{"compound": "wurtzite AlN", "space_group": "P63mc", "system": "Mn on Al's site, charge +1, spin 3/2, about Cs symmetry, nucleus: Al with 4 N at 1.87 to 1.94 Å, 3.13 Å from the atom with the most spin", "method": "DD-PBE0 on HSE06 geometries", "²⁷Al quadrupolar coupling constant [MHz]": 4.91, "integrated spin magnetization in the atom's Voronoi volume [electrons]": 0.006}